Calculated properties

Co3Ni4Pt in Pmmm; r²SCAN; G 101 GPa; Young's modulus E 263 GPa
SrCuTiS3 in Cmcm; r²SCAN; G 39 GPa; Young's modulus E 100 GPa
NiPd5B in Cm; r²SCAN; G 44 GPa; Young's modulus E 122 GPa
Sr2RhGa in R3m; r2SCAN+rVV10; G 9 GPa; Young's modulus E 26 GPa
beryllium chromite in Fd-3m; r²SCAN; G 123 GPa; Young's modulus E 310 GPa
Th4Zr3MoSb4 in C2/m; r²SCAN; G 40 GPa; Young's modulus E 106 GPa
Fe2P-type dinickel phosphide; r²SCAN; G 44 GPa; Young's modulus E 122 GPa
Cs12GaGe4NbS18 in Cm; r2SCAN+rVV10; G 8 GPa; Young's modulus E 20 GPa
orthorhombic LaInO3 in Pnma; r²SCAN; G 63 GPa; Young's modulus E 167 GPa
NaCaVO4 in Cmcm; r²SCAN; G 38 GPa; Young's modulus E 98 GPa
CrSI in Pmmn; r2SCAN+rVV10; G 23 GPa; Young's modulus E 55 GPa
barringerite (diiron phosphide); r²SCAN; G 117 GPa; Young's modulus E 299 GPa
CaHg3As6O18Br2 in P-1; r2SCAN+rVV10; G 31 GPa; Young's modulus E 77 GPa
Ba5Mn2Cu2Al2As6Te2 in I-4m2; r²SCAN; G 24 GPa; Young's modulus E 62 GPa
MnFe6In5O18 in Pnnm; r2SCAN+U+rVV10; G 72 GPa; Young's modulus E 191 GPa
FeCrO3 in R-3; r2SCAN+U; G 91 GPa; Young's modulus E 230 GPa